DFT results

formula  symmetry  theory  lowest optical phonon frequency at Γ (imaginary shown as negative) [cm-1]
Sc3CuAl2  P4/mmm, tetragonal  SevenNet-0 (machine-learned potential)  66.80
CaZn3Al  I4mm, tetragonal  GGA-PBEsol  68.32
ordered Sn0.2Ge0.8  I41/a, tetragonal  GGA-PBEsol  76.76
V3W3Mo2  Immm, orthorhombic  PET-OMat-S (machine-learned potential)  95.63
Ba3CaMg  Cmcm, orthorhombic  PET-MAD-S 1.6 (machine-learned potential)  30.47
Nb3SiN  Cmcm, orthorhombic  MACE-MPA-0 (machine-learned potential)  107.3
YPdNiIn  F-43m, cubic  MACE-MPA-0 (machine-learned potential)  69.21
LaIrAuGa2  P4/nmm, tetragonal  GGA-PBEsol  40.31